Computed values

At the GGA-PBE level, CrNi3Tl2Se4 (P-4m2) (+1% uniaxial strain along [001]) shows a calculated E_g of 0.00 eV.
At the r²SCAN level, a two-dimensional crystal of gallium nitride shows a calculated E_g of 2.71 eV.
According to PW91, Ta2O5 (Cmmm) has a calculated E_g of 2.04 eV. As measured, Ta2O5 (phase not stated) has a band gap of 3.9 eV.
According to GGA-PBEsol, Ni3Sn2Bi2 (C2/m) (-0.75% biaxial strain in the (001) plane) has a calculated E_g of 0.00 eV.
According to GGA-PBE, YAuO2 (P63/mmc) has a calculated E_g of 2.78 eV.
At the PBE0 level, BaSnTi2O6 (P4/mmm) shows a calculated E_g of 3.19 eV.
According to GFN1-xTB (tight binding), brookite titanium dioxide (Pbca) (-3% biaxial strain in the (001) plane) has a calculated E_g of 2.06 eV. Measurements on unstrained TiO2 (brookite, Pbca) find a band gap of 3.0 eV.
According to PW91, Cd2SSe (P3m1) (P3m1 order with 17% unlike pairs) has a calculated E_g of 0.66 eV.